When the reaction Mo(PhEt)2 → C16H19Mo* + H* (by C-H scission; Mo(PhEt)2 = bis(ethylbenzene)molybdenum) at a full inhibitor layer of butanal (bound by butanal → C4H7O* + ½ H2; 5.9 per nm²), less one molecule per cell, on clean Mo(110) surface (1.54 nm² supercell, gas pressure 10 Pa) is calculated with transition-state theory on rev-vdW-DF2//r2SCAN+rVV10 (remark: not checked against measurements; with estimated vibrations), the Arrhenius activation energy for reaction from the adsorbed state (250 °C) is 1.66 eV, the common logarithm of the forward reaction rate coefficient (per second, from the adsorbed state) at 250 °C is -3.5, the log10 k_r (reverse reaction, k_r in s⁻¹) at 250 °C is 5.1 and the log10 of the probability of reaction per gas-surface collision at 250 °C is -17.7.
When the reaction SiH2(NEt2)2 → SiH(NEt2)2* + H* (SiH2(NEt2)2 = bis(diethylamino)silane) on clean Cu(111) surface (1.48 nm² supercell, gas pressure 10 Pa) is calculated with transition-state theory on rev-vdW-DF2//r2SCAN+rVV10 (remark: this method missed its lab check on sticking probabilities), the Arrhenius activation energy for reaction from the adsorbed state (250 °C) is 0.06 eV, the common logarithm of the forward reaction rate coefficient (per second, from the adsorbed state) at 250 °C is 12.8, the log10 k_r (reverse reaction, k_r in s⁻¹) at 250 °C is 9.7 and the log10 of the probability of reaction per gas-surface collision at 250 °C is 0.0.
When the reaction MoCl5 → MoCl4* + Cl* at a full inhibitor layer of 1,2-ethanedithiol (bound by ethanedithiol → C2H4* + 2 S* + H2; 2.0 per nm²), less one molecule per cell, on clean W(110) surface (1.48 nm² supercell, gas pressure 10 Pa) is calculated with transition-state theory on r2SCAN+rVV10 (remark: not checked against measurements; the inhibitors move aside, over an unknown barrier; with estimated vibrations), the Arrhenius activation energy for reaction from the adsorbed state (400 °C) is 0.43 eV, the base-10 logarithm of the Arrhenius A factor for reaction from the adsorbed precursor state in s⁻¹ at 400 °C is 13.2, the common logarithm of the forward reaction rate coefficient (per second, from the adsorbed state) at 400 °C is 10.0, the log10 k_r (reverse reaction, k_r in s⁻¹) at 400 °C is 3.3 and the log10 of the probability of reaction per gas-surface collision at 400 °C is 0.0.
When the reaction OH* + PhPO3H2 → C6H6O3P* + H2O (PhPO3H2 = phenylphosphonic acid) on amorphous Al₂O₃ with 7.2 OH per 100 Å² of surface (1.11 nm² supercell, gas pressure 10 Pa) is calculated with transition-state theory on r2SCAN+rVV10 (remark: this method missed its lab check on sticking probabilities; includes a surface proton's move; one patch of a glass that a learned potential made; the slab has a lower form; with estimated vibrations), the Arrhenius activation energy for reaction from the adsorbed state (250 °C) is 0.57 eV, the base-10 logarithm of the Arrhenius A factor for reaction from the adsorbed precursor state in s⁻¹ at 250 °C is 14.3 and the common logarithm of the forward reaction rate coefficient (per second, from the adsorbed state) at 250 °C is 8.8.
We ran transition-state theory on rev-vdW-DF2//r2SCAN+rVV10 on the reaction C5H7O2* + H2 → Hacac + H* at a full inhibitor layer of acetylacetone (enol) (bound by Hacac + OH* → C5H7O2* + H2O; 2.8 per nm²) on wurtzite CoO(0001) with 5.7 bridging OH per nm² (a model of cobalt's native oxide) (1.40 nm² cell, gas at 10 Pa) (remark: r2SCAN+rVV10 missed its lab check on layers' densities and losses; a higher saddle may lie on the way; this method nearly closes the oxide's gap) and found that its Arrhenius activation energy for reaction from the adsorbed state (250 °C) is 1.14 eV, its common logarithm of the forward reaction rate coefficient (per second, from the adsorbed state) at 250 °C is 0.8, its log10 k_r (reverse reaction, k_r in s⁻¹) at 250 °C is 11.7 and its log10 of the probability of reaction per gas-surface collision at 250 °C is -12.6.
We ran transition-state theory on HSE06-D3(BJ)//r2SCAN+rVV10 on the reaction N-H* + HfCl4 → N-HfCl3* + HCl at a full inhibitor layer of acetic acid (bound by AcOH + NH2* → C2H3O2* + NH3; 4.3 per nm²) on amorphous Si₃N₄ with 4.3 NH₂ and 4.3 NH per 100 Å² of surface (1.16 nm² supercell, gas pressure 10 Pa) (remark: not checked against measurements; its edge-sharing tetrahedra may be unusually reactive; one patch of a glass that a learned potential made; the slab has a lower form; with estimated vibrations) and found that its Arrhenius activation energy for reaction from the adsorbed state (250 °C) is 2.11 eV, its common logarithm of the forward reaction rate coefficient (per second, from the adsorbed state) at 250 °C is -7.2, its log10 k_r (reverse reaction, k_r in s⁻¹) at 250 °C is 13.0 and its log10 of the probability of reaction per gas-surface collision at 250 °C is -7.4.
We ran transition-state theory on rev-vdW-DF2//r2SCAN+rVV10 on the reaction HfI4 → HfI3* + I* at a full inhibitor layer of trimethoxy(propyl)silane (bound by Si(nPr)(OMe)3 → SiC6H15O3* + ½ H2; 1.9 per nm²), less one molecule per cell, on bare Ru(0001) (1.57 nm² cell, gas at 10 Pa) (remark: not checked against measurements; an unconfirmed saddle; with estimated vibrations) and found that its Arrhenius activation energy for reaction from the adsorbed state (250 °C) is 0.20 eV, its common logarithm of the forward reaction rate coefficient (per second, from the adsorbed state) at 250 °C is 11.2, its log10 k_r (reverse reaction, k_r in s⁻¹) at 250 °C is 12.4 and its log10 of the forward rate per site in s⁻¹ at 250 °C, ignoring the reverse reaction is 3.9.
When the reaction [C4H9O3P]H* + MoCl5 → [C4H9O3P]MoCl4* + HCl at a full inhibitor layer of butylphosphonic acid (bound by BuPO3H2 + OH* → PC4H10O3* + H2O; 4.7 per nm²), less one molecule per cell, on amorphous Ta₂O₅ with 4.7 OH per 100 Å² of surface (1.27 nm² supercell, gas pressure 10 Pa) is calculated with transition-state theory on rev-vdW-DF2//r2SCAN+rVV10 (remark: not checked against measurements; from a constrained structure, not a true saddle; one patch of a glass that a learned potential made; the products lie above the transition state; the reference layer relaxed to a lower form; the slab has a lower form; with estimated vibrations), the Arrhenius activation energy for reaction from the adsorbed state (400 °C) is 0.42 eV, the common logarithm of the forward reaction rate coefficient (per second, from the adsorbed state) at 400 °C is 10.1 and the log10 of the probability of reaction per gas-surface collision at 400 °C is -1.5.